amorphous SiO2 surface bearing 4.1 OH groups per nm², reaction O-H* + MoCl5 → O-MoCl4* + HCl at a full inhibitor layer of tris(dimethylamino)(methyl)silane (bound by SiMe(NMe2)3 + H* → SiC5H15N2* + C2H7N; 1.4 per nm²), 1.45 nm² cell; r2SCAN+rVV10 (remark: not checked against measurements; from a constrained structure, not a true saddle; one patch of a glass that a learned potential made; the slab has a lower form); transition-state level, with the zero of energy at the separated reactants -0.16 eV; TS energy on the inhibited surface relative to that on the uninhibited surface, each at its best site 0.25 eV
a-InGaZnO4 cooled at a rate of 270 × 10¹² K/s, O atom (bonded to 2 Ga and 1 Zn; 3.94 Å from the defect) at an O vacancy holding one H (charge +1; as H on metal; the missing O was bonded to 2 In, 1 Ga and 1 Zn; nearest metals Ga at 1.8 Å, In at 2.2 Å, In at 2.3 Å, Zn at 2.4 Å and In at 3.6 Å); r2SCAN (remark: such values missed their lab check; a learned potential made the glass); ¹⁷O QCC (C_Q) 5.73 MHz; asymmetry ηQ of the quadrupole coupling tensor 0.41
reaction H2O* + O* → 2 OH* on Si-terminated tetragonal MoSi2(112) precovered with 14.5 O per nm², 1.24 nm² cell; optB88-vdW//rev-vdW-DF2 (remark: not checked against measurements; the surface itself rearranges; the layer rearranges into a lower form than its reference; the layer has a lower arrangement that the search missed; may include a further rebuilding of the surface); ΔrE for separately adsorbed species -0.05 eV
the reaction Pt(acac)2* → Pt(CH3C(O)CHC(CH2)O)(acac)* + H* on Si-terminated PtSi(011) (axes b < a < c), acac: acetylacetonate; rev-vdW-DF2 (remark: this method puts whole depositions too far uphill); ΔrE for separately adsorbed species -2.68 eV
cyclo[CCCH(O)CHCHCH]* → CHCHCHCCCHO* on Ir(211); rev-vdW-DF2 (remark: not checked against measurements); ΔrE for separately adsorbed species -0.31 eV
W(OH)F4 adspecies on the Si termination of tetragonal WSi2(112); rev-vdW-DF2 (remark: some starts fell apart, so it may be short-lived); O–H bond length in the adsorbate 0.98 Å
wet-etch step in which aqueous HF2⁻ breaks the Sn-O bond of the SnO2 cluster model Sn(OH)3-OSn(OH)3, no further explicit waters, etchant at 1 mol/L, a path on which the metal first binds the new group; ωB97M-V/SMD//B3LYP-D4 (remark: this method missed its lab check; the change with temperature is unreliable; the metal has fewer neighbors than in many solids, so may react far more easily than its film; the metal may hold too few waters; with so few waters the separated reactants lie too high, so the etchant seems too reactive; ωB97M-V's barriers on metals are below measured ones; forms with a further bridge, which can be much lower, were left out); effective activation Gibbs energy at 80 °C (maximum rise above the lowest preceding minimum, reactants and off-path minima included) 111.7 kJ/mol; log10 of the reaction rate per bond in 1/s from the Eyring equation at 80 °C with 1 M etchant -3.7
otherwise H-passivated C(111) diamond surface, reaction C2H2(g) → C2H2* (addition to dangling bonds; one C atom bonds to the bare site) at a bare C atom, a neighbouring C bears H, 0.88 nm² cell; transition-state theory on ωB97M-V//r2SCAN+rVV10 (remark: r2SCAN+rVV10 missed its lab check on barriers); log10 r (r in s⁻¹ per free site), from the gas phase at 1 Torr and 700 °C 2.3; log10 r (r in s⁻¹ per free site), from the gas phase at 1 Torr and 900 °C 2.5; log10 r (r in s⁻¹ per free site), from the gas phase at 1 Torr and 1100 °C 2.7
reaction H2O + Ge(GeH3)3(SiH2OH) → SiH2(OH)2 + GeH(GeH3)3 in aqueous solution, undissociated molecules at 1 mol/L in pure water, no explicit solvent; ωB97M-V/SMD//B3LYP-D4 (remark: checked against only a few measurements); Gibbs free energy change for the reaction at 25 °C -88.9 kJ/mol; ΔE_elec of reaction -69.6 kJ/mol
bare Cu(111), C atom (bonded to 2 C and S) of intact adsorbed PhSH, coverage 1.14 per nm²; RPBE ΔSCF on r2SCAN+rVV10 geometries (remark: its lab check passed, but had no case like this); Fermi-referenced C 1s XPS binding energy calibrated to a single measured peak 285.16 eV
isolated H atom on a freestanding graphene monolayer with a single C vacancy defect; transition-state theory on rev-vdW-DF2 on r2SCAN+rVV10 geometries (remark: not checked against measurements; only between two bound sites, not for getting free; leaving the opening costs more; rough, by a factor of ten or more; no tunnelling); log₁₀ of the rate in s⁻¹ of crossing the membrane's permeation barrier from the landing site (T = 25 °C) 2.7; log₁₀ of the rate in s⁻¹ of crossing the membrane's permeation barrier from the landing site (T = 400 °C) 8.6
H-decorated B_Si near the (001) Si–SiO2 interface, 3.7 Å into the Si from interface 1; TASK (remark: one site in one model; shallow levels aren't counted); most stable charge state over the full Si bandgap 0.00 e